## theta-Al2O3, silicon–gallium defect pair (Si(Al)–Ga(Al)), charge 0, spin 1/2, on the Al site with 4 O at a mean 1.77 Å and the Al site with 4 O at a mean 1.77 Å, about C1 symmetry, nucleus: O with 1 Ga at 1.90 Å and 3 Al at 1.91 to 1.94 Å, 3.37 Å from the atom with the most spin
HSE06 results
remark: this charge is never the stable one
principal component of A(¹⁷O) with the smallest absolute value: -72.6 MHz
¹⁷O principal hyperfine coupling constant (middle by magnitude): -72.8 MHz
oxygen-17 hyperfine interaction tensor eigenvalue farthest from zero: -97.6 MHz
core correction A_1c to the ¹⁷O Fermi-contact hyperfine coupling: 5.47 MHz

## V-doped β-Ga2O3 (C2/m, 4.17% of Ga sites substituted, 1.6×10²¹ cm⁻³), dopants: neutral and periodic, site neighbors: 6 O, lattice: undoped r2SCAN, site symmetry: m, SOC: off
TASK on r2SCAN geometries results
remark: not checked against measurements
calculated mean position of the lowest impurity band in the majority spin channel within the gap above E_VBM: 2.36 eV
calculated E_IB,bottom − E_V for the lowest majority-spin impurity band in the gap: 2.34 eV
calculated E_top − E_VBM of the lowest majority-spin in-gap impurity band: 2.38 eV
occupied fraction of the lowest majority-spin defect band in the energy gap: 100 %
percentage of the lowest majority-spin impurity band in the gap residing on V: 88 %
vanadium-neighbour weight of the lowest majority-spin impurity band in the gap: 7 %

## bare β-Ga2O3(010), Cl atom (bonded to 2 Ga of the surface; one of 2 alike) of reacted Si2Cl6 (split into Cl4Si2 (on O) and 2 × Cl (on Ga)), coverage 0.73 per nm²
r2SCAN ΔSCF on r2SCAN+rVV10 geometries results
remark: not checked against measurements; the surface is metastable, as it has a lower form; other products may be lower
chemical shift ΔE_b of the chlorine 2p3/2 binding energy relative to chlorine bonded to silicon in Si2Cl6 vapour: -1.17 eV
Cl 2p3/2 CLS in the initial-state approximation, relative to Cl bonded to Si in isolated Si2Cl6 molecules: 0.22 eV
final-state component ΔE_final of the Cl 2p3/2 shift from Cl bonded to Si in Si2Cl6 gas: -1.39 eV

## Si_2O≡Si• center near the interface in model 2 of HfO2/SiO2 on Si(001), 0.5 Å into the Si from interface 1, the upper (001) face of Si against SiO2, total charge 0, reaction: Si• + HCl → Si-Cl + H
HSE06 results
remark: one path at one site in one model; not checked against measurements
initial-state energy relative to the isolated neutral dangling bond and gas-phase HCl: 0.01 eV
ΔE_TS vs. DB⁰ + HCl(g): 0.59 eV
final-state energy on the reaction path, measured from the unreacted neutral dangling bond and isolated HCl: 0.11 eV
asymptotic reaction energy (separated reactants to separated products): 0.05 eV

## the gas-phase ligand exchange TaH3Br2 + AlH3 → TaH4Br + AlH2Br
ωB97M-V//ωB97X-D3(BJ) results
remark: not checked against measurements
enthalpy of reaction at 298 K: 37.4 kJ/mol
reaction Gibbs energy Δ_rG at 100 °C and 1 bar: 30.4 kJ/mol
reaction Gibbs energy Δ_rG at 200 °C and 1 bar: 28.2 kJ/mol
reaction Gibbs energy Δ_rG at 300 °C and 1 bar: 25.8 kJ/mol
reaction Gibbs energy Δ_rG at 400 °C and 1 bar: 23.3 kJ/mol

## SiH4 adsorbed on Si-terminated tetragonal MoSi2(112) precovered with 4.0 PF3 per nm², 1.24 nm² cell
rev-vdW-DF2 results
remark: this method missed its lab check on clean surfaces; the surface itself rearranges; the layer rearranges into a lower form than its reference; an adsorbed state may be short-lived; the layer has a lower arrangement that the search missed; the search may have missed a lower arrangement of the layer
adsorption energy (negative values indicate binding): -0.34 eV
ΔΔE_ads vs. clean surface (positive = weaker binding): -0.11 eV

## bond-switching model of amorphous SiO2 at normal density, reaction Si-O + HBr → Si-Br + H-O of one molecule with one Si-O bond, minimum over the sampled bonds of this type
PBE0-D3(BJ) on r2SCAN+rVV10 geometries results
remark: barely checked against measurements; the glass is a bond-switching model; probably about 0.2 eV too low, to judge by coupled cluster on molecules; the attacked bond doesn't fully break
ΔE‡ (relative to the separated gas molecule and glass): 0.59 eV

## lone carbon adatom on monolayer WS2
transition-state theory on PBEsol with r2SCAN+rVV10's prefactor results
remark: the same calculation in r2SCAN+rVV10 missed its lab check on barriers; assumes that the spin changes freely along the path
k_hop per path along the easiest direction (T = 25 °C): 1.1e+07 s⁻¹
k_hop per path along the easiest direction (T = 100 °C): 1.3e+08 s⁻¹
k_hop per path along the easiest direction (T = 250 °C): 2.2e+09 s⁻¹
k_hop per path along the easiest direction (T = 400 °C): 1.1e+10 s⁻¹